At the DFT-r2SCAN level, the (20-23) face of Hf-Cu-Ga compound HfCuGa [P63mc] shows a surface energy of 2.07 J/m².
According to r²SCAN+rVV10, the (31-1) face of K2Pb2Se3 (potassium lead selenide) [C2/c] (remark: perhaps lowered by a distortion) has a surface energy of 0.33 J/m².
At the DFT-r2SCAN level, the (11-22) face of MnVTe3 (manganese vanadium telluride) [P-31c] shows a surface energy of 0.30 J/m².
At the DFT-r2SCAN level, the (301) surface of Ca2AlVO5 [Ima2] shows a surface energy of 1.52 J/m².
According to DFT-r2SCAN, the (10-2) surface of Na3AlH6 [P21/c] has a surface energy of 0.48 J/m².
At the DFT-r2SCAN level, the (211) surface of Co2NbGa [Fm-3m] shows a surface energy of 2.72 J/m².
According to DFT-r2SCAN, the (001) face of CaSc2F8 (calcium scandium fluoride) [I-42m] has a surface energy of 0.65 J/m².
According to DFT-r2SCAN, the (101) face of Mn-Al compound Mn2Al13 [P-1] has a surface energy of 1.11 J/m².
At the DFT-r2SCAN level, the (201) face of MgP2 (magnesium phosphide) [Pna21] shows a surface energy of 0.72 J/m².
According to DFT-r2SCAN, the (110) face of Mg2HgZnS4 (magnesium mercury zinc sulfide) [I-42m] has a surface energy of 0.53 J/m².
At the DFT-r2SCAN level, the (130) face of Y-Cu-Al compound YCu4Al [Cmmm] shows a surface energy of 1.65 J/m².
According to r²SCAN+rVV10, the (11-2) GeI2Br2 surface [C2/c] has a surface energy of 0.11 J/m².